[RhCl(PF3)2]2/Si2H6 thermal ALD process for RhSi on Si-terminated RhSi(011) (MnP type, b < a < c setting), doses: 10 Pa for 2 s then 100 Pa for 10 s, with 5 s purges / a mean-field microkinetic model on r2SCAN+rVV10//rev-vdW-DF2 (worse than guessing on published processes) (remark: this model missed its lab check; growth from the precursor alone may be false; some by-products' volatility is assumed; saturation is unsure, as dense layers rebuild the surface; self-limited growth, with solid SiP favoured) / net growth per cycle (GPC) of Rh at 300 °C: 0.81 atoms/nm² / net growth per cycle (GPC) of Si at 300 °C: 1.1 atoms/nm²
S + Te system (two neutral atoms in free space), lowest-energy electronic solution found, interaction potential in units of the bare nucleus–nucleus Coulomb energy / scalar-relativistic r2SCAN (remark: not checked against measurements) / interatomic screening function at 0.7 Å separation: 0.0317 / interatomic screening function at 0.8 Å separation: 0.0223 / interatomic screening function at 0.9 Å separation: 0.0161 / interatomic screening function at 1 Å separation: 0.0119 / interatomic screening function at 1.1 Å separation: 0.00889 / interatomic screening function at 1.2 Å separation: 0.00653
gas-phase dissociation HfCp2(OH)⁺ → HfCp2 + OH⁺ / ωB97M-V//ωB97X-D3(BJ) (remark: not checked against measurements; a ground state's spin is unsure) / ΔE_diss(0 K): 13.08 eV
gaseous N2F2, name: difluorodiazene / binary-encounter-Bethe (BEB) theory on Hartree-Fock orbitals with an ωB97M-V threshold (remark: not checked against measurements) / electron energy at the peak of the ionisation cross section: 116 eV
bare Si(001)-2×1 surface, reaction AsH2C(CH3)3(g) → AsHC(CH3)3* + H* (dissociative adsorption; AsHC(CH3)3 goes to the Si atom and H to the Ge atom) at neighbouring atoms of two dimers in one row (bare Si and bare Ge), periodic surface cell, 2.36 nm² / RPBE//r2SCAN+rVV10 (remark: r2SCAN+rVV10 missed its lab check on barriers; a state with two lone dangling bonds may have a lower, spin-polarized form) / barrier height referenced to the adsorbed state: 0.44 eV / TS energy vs. separated reactants: -0.08 eV / reverse barrier: 0.67 eV
gaseous CN, name: cyano radical / B2GP-PLYP-D3(BJ)//ωB97X-D3(BJ) / adiabatic ionisation energy: 14.01 eV / adiabatic electron affinity: 4.00 eV
wurtzite GaN with 33.3% In on the cation sublattice, (0001) film with εxx = εyy = +1% in the film plane, one Ga32In16N48 SQS supercell, all dipoles reversed together via the layered hexagonal structure / r2SCAN+rVV10 / transition-state volume per cation: 24.65 Å3 / c/a ratio at the saddle point: 1.544 / theoretical band gap (at the transition state): 1.50 eV
cyclo[CH2CH2CH2CH2CHCH] adsorbed on Al-terminated RuAl(100) / r2SCAN+rVV10//rev-vdW-DF2 (remark: the same calculation in rev-vdW-DF2 missed its lab check on binding energies) / Gibbs adsorption energy within the harmonic approximation at 200 °C and 10 Pa: 0.60 eV / Gibbs adsorption energy within the harmonic approximation at 300 °C and 10 Pa: 0.87 eV / Gibbs adsorption energy within the harmonic approximation at 400 °C and 10 Pa: 1.14 eV